DFT results

Formula & Case & Functional & Remark & Co-adsorption energy of both molecules before reaction (negative if bound) [eV] \\
\hline
amorphous SiO₂ with a surface OH concentration of 4.1 × 10¹⁴ cm⁻² & etch step (*O)2SiF2 + HF(g) + NH3(g) → (*O)SiF3 + *OH + NH3(g) (HF breaking the Si-O back bond, with NH3 as the proton's relay), bonded neighbors of one Si in the initial state: F (1.58 Å), F (1.58 Å), O (1.59 Å), O (1.61 Å), lateral cell area 1.45 nm² & r2SCAN+rVV10 & not checked against measurements; a proton is already shared or passed in the adsorbed state; one patch of a glass that a learned potential made; one site of one small amorphous model; the reference surface relaxed to a lower form; the surface is metastable, as it has a lower form & -1.66 \\